monoclinic Nb₂PdS₆ (C2/m)
functional: r2SCAN+SOC
calculated Eg: 0.0 eV